At the CHGNet 0.3.0 (machine-learned potential) level, hexagonal ZrN (space group No. 194) (-1.5% equibiaxial strain in (0001)) shows a lowest optical-branch frequency at the BZ center (negative for an imaginary mode) of 109.3 cm⁻¹.

At the Stillinger-Weber (force field) level, Hg4Zn2Se3Te3 (space group Pm) (+3% biaxial strain in the (100) plane) shows a cell volume per atom of 29.7 Å³ per atom.

According to r²SCAN, MgCdZnSe3 (space group P3m1) has a harmonic average of the effective mass of holes over crystal directions of 0.381 m0.

According to LDA, trigonal InVS₂Se₂ (space group No. 156) (in the BiVS₂Se₂ lattice) has an average DOS within approximately ±0.2 eV of the Fermi level of 0.678 states/eV per atom, a spin polarisation in the vicinity of the Fermi level of -26.30 % and a highest spin magnetic moment among all atomic sites of 0.705 μB.

At the PBEsol level, trigonal Al₃PAsSb (space group No. 156) shows a mass per unit volume of 3.550 g/cm^3, an avg. NN distance r_NN of 2.450 Å, a lattice constant a of 4.076 Å, a c lattice constant of 10.03 Å and a mean distance between the aluminum site and the 4 closest atoms of 2.503 Å.

According to PBE, trigonal HfSiC₂ (space group No. 156) (shear strain of +1.5% between the [11̄00] and [0001] directions) has an avg. NN distance r_NN of 1.991 Å, a shortest Hf–neighbor distance in the first coordination shell of 2.095 Å and a d_max from Hf to its first coordination shell of 2.233 Å.

According to PBE, cubic ordered Ge₀.₁₂₅Si₀.₈₇₅ (space group No. 215) (-2.4% equibiaxial strain in (001)) has a lowest optical-branch frequency at the BZ center (negative for an imaginary mode) of 109.6 cm⁻¹.

According to HSE06@PBE, rhombohedral ordered Cd₀.₅Zn₀.₅S (space group No. 160) has a computed energy gap of 2.30 eV.

At the rigid-ion Morse (force field) level, LiAlTi2O6 (space group Pmm2) (at 9 GPa) shows a cell volume per atom of 10.1 Å³ per atom.

At the PBE level, rhombohedral ordered ZnGa₀.₅Al₁.₅O₄ (space group No. 166) shows a computed min. direct gap of 3.623 eV.

At the LDA level, Pd (ε_biax = -3% in the (001) plane, all other strains zero) shows a computed energy gap of 0.00 eV. Experimentally, unstrained Pd (Fm-3m) has a band gap of 0 eV (a metal, no gap).

According to PBE, rhombohedral BeGeP₂ (space group No. 160) (in the BeGeAs₂ lattice) has an average DOS within approximately ±0.2 eV of the Fermi level of 0.031 states/eV per atom.